First-principles data

Crystal  Symmetry  System  Theory  Remark  Result
alpha-As₂Te₃  C2/m  Sn at the As position, on the 4i site with 6 Te neighbours at a mean 2.87 Å, in the growth that favours it most, with chemical potentials relative to the elements of -0.58 eV for Sn and -0.02 eV for As  r²SCAN+rVV10 with HSE06 band edges  not checked against measurements  defect formation energy ΔH_D,q (q = +1, E_F = E_V) -0.11 eV; defect formation energy ΔH_D,q (q = 0, E_F = E_V) 0.31 eV; defect formation energy ΔH_D,q (q = -1, E_F = E_V) 0.81 eV; formation energy (E_F = E_g/2) 0.27 eV
2H-WSe2  P63/mmc  Cd on W's site, in the growth that favours it most, with chemical potentials relative to the elements of -1.45 eV for Cd and -1.83 eV for W  r²SCAN+rVV10 with HSE06 band edges  an unsure finite-size correction; not checked against measurements  defect formation energy ΔH_D,q (q = -4, E_F = E_V) 9.27 eV
Ge4Se3S  P-1  interstitial Cl, an ordered alloy, in the growth that favours it most, with chemical potentials relative to the elements of -1.44 eV for Cl  r²SCAN+rVV10 with HSE06 band edges  a lower state may be missing; not converged with the cell's size; not checked against measurements  defect formation energy ΔH_D,q (q = +1, E_F = E_V) 0.93 eV; defect formation energy ΔH_D,q (q = 0, E_F = E_V) 1.67 eV; defect formation energy ΔH_D,q (q = -1, E_F = E_V) 2.12 eV; formation energy (E_F = E_g/2) 1.39 eV
ferroelectric orthorhombic ZrO₂  -  Se at the O position, on the 4a site with 3 Zr + 1 O neighbours at a mean 2.23 Å, in the growth that favours it most, with chemical potentials relative to the elements of -1.51 eV for Se and -4.73 eV for O  r²SCAN with HSE06 band edges  an unsure finite-size correction; not checked against measurements  defect formation energy ΔH_D,q (q = +4, E_F = E_V) -3.56 eV